## La4SbPTe2 (P2/m)
r2SCAN+rVV10 results
permittivity at 633 nm (ε1): 8.2
permittivity at 633 nm (ε2): 3.4

## ZnNi2Zr2 (Immm, orthorhombic)
DFT (r2SCAN) results
permittivity at 633 nm (ε1): -3.5
permittivity at 633 nm (ε2): 18

## SrLaNi4 (F-43m)
DFT (r2SCAN) results
permittivity at 633 nm (ε1): -1.7
permittivity at 633 nm (ε2): 19

## Ga4Mg4Sr3 (Immm, orthorhombic)
DFT (r2SCAN) results
permittivity at 633 nm (ε1): 6.5
permittivity at 633 nm (ε2): 27

## copper manganite (I41/amd, tetragonal)
r2SCAN+U results
permittivity at 633 nm (ε1): -1.8
permittivity at 633 nm (ε2): 6.7

## Zr6SiAs2 (P-62m, hexagonal)
DFT (r2SCAN) results
permittivity at 633 nm (ε1): -6.4
permittivity at 633 nm (ε2): 31

## Ni3Mn (Cmmm, orthorhombic)
DFT (r2SCAN) results
permittivity at 633 nm (ε1): -4.9
permittivity at 633 nm (ε2): 18

## Ni5ZnAl2 (I4/mmm)
DFT (r2SCAN) results
permittivity at 633 nm (ε1): -5.7
permittivity at 633 nm (ε2): 18

## Nb6Mo5Ir (Immm)
DFT (r2SCAN) results
permittivity at 633 nm (ε1): -7.0
permittivity at 633 nm (ε2): 31

## C15 Pt2Ca
DFT (r2SCAN) results
permittivity at 633 nm (ε1): -6.2
permittivity at 633 nm (ε2): 16

## Ga3PtSc2 (P3m1, trigonal)
DFT (r2SCAN) results
permittivity at 633 nm (ε1): 7.8
permittivity at 633 nm (ε2): 24

## Al4AgCu8 (Pmm2, orthorhombic)
DFT (r2SCAN) results
permittivity at 633 nm (ε1): -9.4
permittivity at 633 nm (ε2): 19